Simulation summary

1. Sr4Mn2O7 in P21/c: r2SCAN+U atomic volume 14.2 Å3/atom
2. Nb-Zn-Al compound NbZnAl in Amm2, No. 38: r2SCAN atomic volume 15.2 Å3/atom
3. lanthanum nickel gallium antimonide (LaNi<sub>2</sub>GaSb) in P4/nmm, No. 129: r2SCAN atomic volume 18.7 Å3/atom
4. Sc-Ni-Rh-Au compound ScNiRhAu in Pmmm, No. 47: r2SCAN atomic volume 14.9 Å3/atom